Simulation summary

1. 3C-GaP, Cd<sub>Ga</sub>–N<sub>P</sub> pair, charge -1, C3v symmetry, local vibrational mode: the 2nd highest of 2: r2SCAN meta-GGA harmonic wavenumber 441 cm-1, harmonic wavenumber (64-site cell, one k-point) 450 cm-1, harmonic wavenumber (¹⁵N in place of ¹⁴N at the defect's N) 429 cm-1
2. diamond-cubic Ge in Fd-3m, N<sub>Ge</sub>–v<sub>Ge</sub> pair, at the measured lattice, charge 0, spin 1/2, about Cs symmetry, nucleus: Ge with 4 Ge at 2.44 to 2.47 Å, 4.17 Å from the atom with the most spin, mean of 2 alike: DD-PBE0 on HSE06 geometries (remark: probably depends on the cell's size; sensitive to the k-mesh; rough, as it's sensitive to the k-mesh; the isotropic part lacks core polarization) isotropic ⁷³Ge hyperfine coupling a -6.58 MHz, axial ⁷³Ge hyperfine coupling b (A∥ = a + 2b) -2.18 MHz
3. β-Si3N4(0001) with 6.0 NH2 and 6.0 NH per nm², band of the bend of NH bonded to Mo and Si (mixed with the Mo-N stretch of N bonded to C and Mo; one mode per cell) at the reacting site after the step N-H* + Mo(NtBu)2(NMe2)2 → N-Mo(NtBu)2(NMe2)* + HNMe2, 1.5 nm² cell: rev-vdW-DF2 (remark: not checked against measurements; the product may have lower forms) infrared intensity (per cell, field normal to the surface) 50 km/mol
4. adsorbed Pt monomer on ML 1T-PtSe<sub>2</sub>: r2SCAN+rVV10 distance to the nearest Se atom (at the easiest hop's saddle) 2.40 Å, height above the clean surface's outermost atom (at the easiest hop's saddle) 1.52 Å, Bader charge (at the easiest hop's saddle) -0.08 e, magnitude of its Hirshfeld spin moment (at the easiest hop's saddle) 0.00 μB
5. bare Ru(0001), band of the rock of CH2 bonded to C and two Ru (mixed with the twist of CH2 bonded to C and two Ru; wag of CH2 bonded to C and two Ru; the 2nd highest in wavenumber of 3 such; one mode per cell) at the reacting site after the step Et* → CH2=CH2* + H* (earlier: Et is adsorbed alone), 1.0 nm² cell: rev-vdW-DF2 (remark: such values missed their lab check in r2SCAN+rVV10; the product may have lower forms) harmonic wavenumber 758 cm-1
6. amorphous In2O3, In atom (bonded to 5 O; 3.99 Å from the defect) at an O vacancy (charge 0; the missing O was bonded to 4 In; nearest metals In at 1.7 Å, In at 2.2 Å, In at 2.3 Å, In at 2.6 Å and In at 3.8 Å): r2SCAN meta-GGA (remark: such values missed their lab check, which had only other elements; a learned potential made the glass; it may ionize in a larger cell; includes a lasting rearrangement of the glass) quadrupole coupling C_Q of ¹¹⁵In -175 MHz, field-gradient asymmetry η 0.66
7. an O vacancy with added 2 H near the interface of SiO2 on Si(001) (model 3), 0.3 Å into the Si from interface 1: r2SCAN meta-GGA (remark: one site in one model; not checked against measurements) binding energy (positive if bound) relative to 2 free H atoms (charge 0 before and after) 5.10 eV, binding energy (positive if bound) relative to 2 free H atoms (Fermi level at the VBM of Si) 5.10 eV, binding energy (positive if bound) relative to 2 free H atoms (Fermi level at mid-gap of Si) 5.10 eV, binding energy (positive if bound) relative to 2 free H atoms (Fermi level at the CBM of Si) 5.10 eV
8. hydroxylated monoclinic HfO2(-111), with 2.3 terminal OH and 2.3 bridging OH per nm², band of the O-H stretch of hydrogen-bonded OH bonded to two Hf (the 2nd highest in wavenumber of 3 such; one mode per cell) at the reacting site after the step O-H* + TiCl4 → O-TiCl3* + HCl, 1.3 nm² cell: DFT (PBEsol) (remark: such values missed their lab check in r2SCAN+rVV10; the product may have lower forms) harmonic wavenumber 2791 cm-1
9. gaseous Ag(C2H4), name: (ethylene)silver: G0W0@ωB97X-D3(BJ)//ωB97X-D3(BJ) (remark: not checked against measurements) binding energy of occupied level 1 (counted from the highest, with levels of like energy grouped) 6.2 eV, binding energy of occupied level 2 (counted from the highest, with levels of like energy grouped) 10.6 eV, binding energy of occupied level 3 (counted from the highest, with levels of like energy grouped) 10.8 eV, binding energy of occupied level 4 (counted from the highest, with levels of like energy grouped) 11.4 eV, binding energy of occupied level 5 (counted from the highest, with levels of like energy grouped) 11.6 eV, binding energy of occupied level 6 (counted from the highest, with levels of like energy grouped) 11.9 eV
10. amorphous InGaZnO<sub>4</sub> with a surface OH density of 6.9 nm⁻², surface O atom (bonded to H and 2 Zn, and to Pt of the adsorbate; donating an H bond to O; 0.1 Å below the adsorbate-free surface's top heavy atom) beside intact adsorbed Pt(MeCp)Me3, adsorbed at a surface density of 0.86 × 10¹⁴ per cm²: PBEsol ΔSCF on r2SCAN+rVV10 geometries (remark: its lab check passed, but had no case like this; one small patch, and a learned potential made the glass; the surface is metastable, as it has a lower form; partly dissociated, with a bond stretched by over 18%; a bond of the surface opens) core-level O 1s binding energy (from the vacuum level of the adsorbate-free surface, calibrated to one measured line) 536.32 eV, core-level O 1s binding-energy shift (relative to the substrate's own line) 1.68 eV
11. sinoite (Si<sub>2</sub>N<sub>2</sub>O), Al<sub>Si</sub>–H<sub>i</sub> pair, lowest-energy structure taken separately for each charge: DD-r2SCAN (remark: the pair may not be bound; not checked against measurements) transition level above valence band (0/-2) 5.71 eV, pressure coefficient of the transition level's height above the valence band (0/-2) 27 meV/GPa, pressure coefficient of the transition level's depth below the conduction band (0/-2) 36 meV/GPa
12. amorphous 1:2:1 indium-gallium-zinc oxide, O atom (neighbours Ga at 1.83 Å (which has 4 O), Zn at 1.92 Å (4 O), Ga at 1.97 Å (4 O), Zn at 2.37 Å (5 O); 2.63 Å from the defect) at interstitial H (charge -1; as H on metal; nearest metals Ga at 1.6 Å, Ga at 2.7 Å, Ga at 2.9 Å, Zn at 3.2 Å and Zn at 3.4 Å): r2SCAN ΔSCF (remark: not checked against measurements; a learned potential made the glass; usually not the lowest form at this charge; without the cell's charged background, about 0.2 eV higher per unit of positive charge) core-level O 1s binding-energy shift (relative to its element's mean in the defect-free film) 0.25 eV
13. α-cristobalite SiO2(101) with 4.9 single silanols per nm², reaction O-SiMe3* + Ta(NMe2)5 → O-Ta(NMe2)4* + SiMe3(NMe2) (inhibitor's displacement; following O-H* + SiMe3(NMe2) → O-SiMe3* + HNMe2; the grafted Si is bonded to one O of the surface), 1.63 nm² cell: r2SCAN+rVV10 (remark: the saddle covers only part of the step) zero-point correction to the activation barrier (from the adsorbed state) -0.04 eV, zero-point correction to the transition-state energy (relative to the separated reactants) -0.04 eV
14. antiparallel bilayer of H-WTe2 on PtS2 in AbC AcA stacking, site order bottom to top, uppercase = anion, coherently strained layers: optB86b-vdW (remark: not checked against measurements; sensitive to the choice of valence shells) interlayer spacing between the facing atomic planes 3.017 Å
15. an adlayer of acac on Al/Cu-terminated θ-CuAl2(101), 1.88 nm² cell, acac: acetylacetonate: rev-vdW-DF2 (remark: at best metastable in rev-vdW-DF2; lies above a mixture of thinner and denser layers in rev-vdW-DF2) work function (2.7 per nm²) 2.57 eV, mean Bader charge per adsorbate (2.7 per nm²) -1.08 e
16. aqueous conversion of [Mg(C6H5O7)(OH)(H2O)2]²⁻ (octahedral, singlet, ligand bound by 1 alcohol OH and 2 carboxyl O, protonated at coordinated alcohol O) to [Mg(C6H5O7)(OH)(H2O)3]²⁻ (octahedral, singlet, ligand bound by 1 alcohol OH and 1 carboxyl O, protonated at coordinated alcohol O), balanced by liquid water; ligand, in any protonation state: citrate: LC-ωPBE-D3(BJ)/SMD//B3LYP-D4 with no outer waters (remark: not checked against measurements) standard Gibbs energy change at 25 °C 28.3 kJ/mol
17. a-TiSi<sub>2</sub>O<sub>6</sub>, one CH4 molecule, at one cell's bottleneck, in a ring of 4 Ti, 4 Si and 8 O atoms, centred 1.79 Å from the nearest atom of the undisturbed glass, closest contact H to O 2.20 Å: r2SCAN+rVV10 (remark: a learned potential made the glass; bonds of the glass change) length of the hop over the barrier 4.9 Å, largest net move of an atom of the glass in the hop over the barrier 0.4 Å, barrier of that single hop from its shallower side (at coarser settings) 1.20 eV, barrier of that single hop from its deeper side (at coarser settings) 1.48 eV
18. bare GaN(10-10), ordered monolayer of the carboxylic acid C3H6O2 (R-COOH → RCOO* + H*, R = ethyl, H* on a surface anion), 4.06 molecules per nm², 2 per cell: rev-vdW-DF2 (remark: not checked against measurements) reaction energy per molecule (from the uncoated surface and the gas, negative if favourable) -3.22 eV, reaction energy per area (from the uncoated surface and the gas, negative if favourable) -13.1 eV/nm²
19. wurtzite AlN in P6<sub>3</sub>mc, Hf<sub>Al</sub>, charge -1, spin 1, about Cs symmetry, nucleus: Al with 4 N at 1.84 to 1.91 Å, 5.25 Å from the atom with the most spin: r2SCAN on HSE06 geometries (remark: the ground state is unsure) quadrupole coupling eQVzz/h of ²⁷Al -3.10 MHz, net spin on the atom (in its Voronoi cell) 0.020 electrons
20. alpha-quartz GeO<sub>2</sub>, Al<sub>Ge</sub>–Si<sub>Ge</sub> pair, charge -1, atom: Si with 4 O at 1.59 to 1.65 Å, part of the defect: r2SCAN ΔSCF (remark: such values missed their lab check; the frozen core may make Si's shifts 10 to 20% too large) core-level Si 2p binding-energy shift (relative to Si on Ge's site at charge 0) -0.99 eV, initial-state part of the Si 2p shift (relative to Si on Ge's site at charge 0) -1.04 eV, final-state (screening) part of the Si 2p shift (relative to Si on Ge's site at charge 0) 0.05 eV
21. amorphous 4:1:1 indium-gallium-zinc oxide, O atom (bonded to 1 In, 1 Ga and 1 Zn; to 2 In and 1 Ga without the defect; 2.21 Å from the defect) at an O vacancy holding one H (charge +1; as H on metal; the missing O was bonded to 2 In, 1 Ga and 1 Zn; nearest metals Ga at 1.6 Å, Zn at 2.1 Å, In at 2.4 Å, In at 2.5 Å and Ga at 3.2 Å): r2SCAN meta-GGA (remark: such values missed their lab check; a learned potential made the glass) quadrupole coupling C_Q of ¹⁷O -4.82 MHz, field-gradient asymmetry η 0.75
22. Si(111) capped by a monolayer of H, one on each topmost Si, etch step OH(g) → OH (on its neighbour Si and a further Si), with the surface's Si-Si parted (the first reaction of OH• near the Si-Si back bond of (*Si)2Si(OH)2; once the site has reacted with 1 H2O), 1.15 nm^2 surface supercell: HSE06-D3(BJ)//r2SCAN+rVV10 (remark: not checked against measurements; its electronic state is in doubt) reaction energy (from the separated reactants to the product) -1.68 eV
23. diffusion of the Si vacancy along the coincidence interface of Si-terminated CoSi2(111) with Ti(0001), matched at 7:12 surface cells, rotated by 10.9°, Ti strained by -2.2% and -2.2%: RPBE (remark: the same calculation in r2SCAN missed its lab check; an idealized interface; metastable, as the host can rebuild around the defect; not relaxed in its magnetic state; the interface was relaxed in a higher electronic state) migration barrier (along [-101]) 1.35 eV, migration barrier (along [1-21]) 1.35 eV, migration barrier in the easiest direction minus the bulk's -0.29 eV, migration barrier in the easiest direction minus the bulk's, plus the segregation energy -0.79 eV
24. NbAl3 in I4/mmm, P trapped at a vacancy of Al, the lowest of the inequivalent Al sites: PBEsol on rescaled r2SCAN geometries (remark: not checked against measurements; includes the vacancy's move to another kind of site) log10 of the vacancies per host atom needed to trap half of the P (100 °C) -77.4, log10 of the vacancies per host atom needed to trap half of the P (400 °C) -43.2, log10 of the vacancies per host atom needed to trap half of the P (800 °C) -27.3
25. zinc-blende AlAs, C<sub>As</sub>–Te<sub>As</sub> pair, charge 0, Cs symmetry, local vibrational mode: the 10th highest of 13 found about its light atoms, mostly of atoms other than the defect's C, in a phonon gap: r2SCAN meta-GGA (remark: its lab check passed, but had no case like this; further local modes may be missing) isotope shift of the harmonic wavenumber (¹³C in place of ¹²C at the defect's C) -0.5 cm-1
26. bare (111)-oriented platinum surface, N atom (in NH; bonded to H, and to 3 Pt of the surface) of the adsorbed product of the step NH2* → NH* + H* (earlier: NH2 is adsorbed alone), adsorbed at a surface density of 0.94 × 10¹⁴ per cm²: PBEsol ΔSCF on r2SCAN+rVV10 geometries (remark: not checked against measurements; the program warned about the relaxation's electronic state; the product may have lower forms) core-level N 1s binding-energy shift (relative to N bonded to 3 H in gaseous NH3, after adding the adsorbate-free surface's work function) -1.38 eV
27. reaction WOCl4(g) + 3/2 chd(g) → W(s) + 4/3 C6H6(g) + CO(g) + 4 HCl(g), chd: 1,3-cyclohexadiene: ωB97M(2) with measured sublimation enthalpies (remark: the same calculation in ωB97M-V missed its lab check) reaction enthalpy at 298 K 1.82 eV
28. clean m-ZrO<sub>2</sub>(-111), F atom (bonded to Si; F-Si 1.58 Å) of intact adsorbed SiF4, adsorbed at a surface density of 0.75 × 10¹⁴ per cm²: r2SCAN ΔSCF on r2SCAN+rVV10 geometries (remark: not checked against measurements; at best metastable, as a reacted form is lower) core-level F 1s binding-energy shift (relative to F bonded to Si in gaseous SiF4) -3.16 eV, initial-state part of the F 1s shift (relative to F bonded to Si in gaseous SiF4) -1.79 eV, final-state (screening) part of the F 1s shift (relative to F bonded to Si in gaseous SiF4) -1.37 eV
29. cubic Y<sub>2</sub>O<sub>3</sub> in Ia-3, Al<sub>Y</sub>–O<sub>i</sub> pair, charge -2, on the Y site with 6 O at 2.25 to 2.33 Å, atom: Al with 4 O at 1.75 to 1.83 Å, part of the defect: PBEsol ΔSCF on r2SCAN geometries (remark: such values missed their lab check, which had only other elements) core-level Al 2p binding-energy shift (relative to Al on Y's site at charge 0) -0.83 eV
30. H-terminated Si<sub>0.5</sub>Ge<sub>0.5</sub>(100)-(2×1) with one H per dimer atom, etch step (*GeH)(*Si)2SiH + H(g) → (*GeH)(*Si)SiH2 + *Si• (H• breaking the Si-Si back bond), at a site with one Si that starts bonded to H at 1.49, Si at 2.35, Si at 2.36 and Ge at 2.46 Å, whose 2.36 Å bond breaks, 1.22 nm² cell: r2SCAN+rVV10 (remark: one random arrangement of the alloy) length of the new Si-H bond in the product 1.50 Å
31. HfZrO<sub>4</sub> in Pc, S<sub>O</sub>, polar orthorhombic phase, Hf and Zr in alternate (001) planes, charge -1, spin 1/2, on the O site with 1 Hf and 2 Zr at a mean 2.11 Å, about C1 symmetry, nucleus: Zr with 6 O at 2.10 to 2.38 Å and 1 S at 2.37 Å, with the most spin: DD-PBE0 on HSE06 geometries (remark: hardly checked against measurements for such a metal; the orbital term is left out, and may be large; the isotropic part lacks core polarization) axial ⁹¹Zr hyperfine coupling b (A∥ = a + 2b) 11.0 MHz
32. hydroxylated α-Al<sub>2</sub>O<sub>3</sub>(0001) with 15.3 bridging OH per nm², reaction O-H* + Ge(OMe)4 → O-Ge(OMe)3* + MeOH (first ligand exchange), slab area 1.37 nm² per cell: r2SCAN+rVV10 (remark: this method missed its lab check on barriers; a higher saddle may lie on the way; no saddle was found) activation barrier (from the start of the path) 0.00 eV, overall barrier (largest rise from any state to a later one, desorption included) 0.75 eV